* LaNi5Ge2 (Immm), (013) surface, no spin: r²SCAN surface energy 1.42 J m⁻²